[HSE06] monoclinic BaBrFN₂Sr₃ (#10): mean distance from Ba to its 3 nearest neighbours = 2.725 Å, mean distance from Sr to its 3 nearest neighbours = 2.618 Å